First-principles data

According to r2SCAN, tetragonal La₂IrO₅ (I4/m, No. 87) has an elastic constant (C16) of -8.4 GPa.